Computed values

Task: estimate the DFT (PBEsol) result for a neutral N-on-C antisite in Ti5NbCN5 in P3m1 (48-atom cell).
Answer: density of states within about 0.4 eV of the Fermi level 0.388 states/eV per atom

Q: What does PET-OMat-S (machine-learned potential) give for rhombohedral In<sub>5</sub>NP<sub>2</sub>Sb<sub>2</sub> in R3m, rhombohedral?
A: The shear modulus (Hill average) is 18.08 GPa, the Young's modulus (Hill average) is 48.07 GPa, the elastic constant C11 is 65.80 GPa, the elastic constant C12 is 34.69 GPa, the elastic constant C13 is 32.41 GPa and the elastic constant C33 is 97.77 GPa.

Task: estimate the r2SCAN+D3(BJ) result for an isolated sheet of monoclinic vanadium tin sulfide (VSnS<sub>4</sub>) in P2/c, monoclinic (2 layers thick).
Answer: electron affinity 6.14 eV

Task: estimate the DFT (PBEsol) result for a neutral Ga-on-Zn antisite defect (4-fold site) in tetragonal Sr<sub>2</sub>Pt<sub>4</sub>Zn<sub>3</sub>Ga intermetallic in P-4m2, tetragonal (30-atom cell, μ<sub>i</sub> = μ<sub>i</sub>(pure element)).
Answer: defect formation energy -0.43 eV